Simulation summary

clean CoSi₂(111) surface with Si–Co–Si trilayer termination, surface Co atom (bonded to 7 Si, and to 2 C of the adsorbate; 0.4 Å below the adsorbate-free surface's top heavy atom) beside intact adsorbed CpH, adsorbed at a surface density of 0.91 × 10¹⁴ per cm²
functional: RPBE ΔSCF on r²SCAN+rVV10 geometries
remark: its lab check passed, but had no case like this; its calibration, in a metal, may not carry over
core-level Co 2p3/2 binding energy (from the Fermi level, calibrated to one measured line): 778.51 eV

clean Co(0001), surface Co atom (bonded to H and 9 Co, and to Si of the adsorbate; 0.1 Å above the adsorbate-free surface's top heavy atom; one of 3 alike) beside reacted SiH3(NiPr2) (split into C6H15NSi (on Co) and 2 × H (on Co)), adsorbed at a surface density of 1.19 × 10¹⁴ per cm²
functional: r²SCAN ΔSCF on r²SCAN+rVV10 geometries
remark: its lab check passed, but had no case like this; its calibration, in a metal, may not carry over; other products may be lower; about the mean of a spin-split line
core-level Co 2p3/2 binding energy (from the Fermi level, calibrated to one measured line): 778.37 eV